Simulation summary

| crystal | symmetry | method | result | measured |
|---|---|---|---|---|
| InSI | Pmmn | r2SCAN+rVV10 | effective mass of electrons 0.53 m₀ | - |
| ordered TlI<sub>1.5</sub>Br<sub>0.5</sub> | C2/m | r2SCAN+rVV10 | total (electronic + ionic) dielectric constant 34 | - |
| double perovskite Ca<sub>2</sub>GaTaO<sub>6</sub> | - | r2SCAN | mean atomic volume 11 A^3/atom | - |
| BiBr<sub>3</sub> (bismuth bromide) | Cmcm | HSE06+D3 | calculated direct band gap 2.91 eV; crystallographic density D<sub>x</sub> 6.55 g/cc; energy relative to competing phases 10 meV per atom | BiBr3 (P21/c): density = 5720 kg/m³, or 5.72 g/cm³ (298 K) |
| LiSn | I2<sub>1</sub>3 | isotropic Eliashberg theory in r2SCAN | r2SCAN superconducting transition temperature from isotropic Eliashberg theory 2.3 K | - |
| Si12O23 | P21 | r2SCAN | effective mass of electrons 0.73 m₀ | - |
| ordered Ba<sub>0.5</sub>Sr<sub>0.5</sub>S | R-3m | HSE06 | calculated direct band gap 3.53 eV; crystallographic density D<sub>x</sub> 3.99 g/cc; energy relative to competing phases 13 meV per atom | - |
| CaLu2C6 | I4/mmm | r2SCAN, from the optical spectrum | intraband plasma frequency 5.15 eV | - |